BaAg₃In₃ (Pmmn) was studied in r2SCAN meta-GGA, where its interband ε2 (3 eV) equals 10 and its interband ε2 (5 eV) equals 3.7.